AlZn$_{4}$Cu$_{5}$ in P4/mmm, tetragonal
functional: r2SCAN
states at the Fermi level: 0.22 per eV per atom

CuVZr in Amm2, orthorhombic
functional: r2SCAN
states at the Fermi level: 0.93 per eV per atom

Mn$_{2}$C in Pbcn, orthorhombic
functional: r2SCAN
states at the Fermi level: 0.52 per eV per atom

ZnAg$_{6}$Mg in P4/mmm, tetragonal
functional: r2SCAN
states at the Fermi level: 0.28 per eV per atom